First-principles data

With GGA-PBEsol, we obtain for As at the S position (As$_{\mathrm{S}}$) (4-fold site) in a sheet of HfS$_3$ (4.17% As) a vertical distance between the top and bottom atoms of 5.956 Å, a ⟨d⟩ from the doped site to its 4 NNs of 2.724 Å and a relative variation of the area per atom of -0.103 %.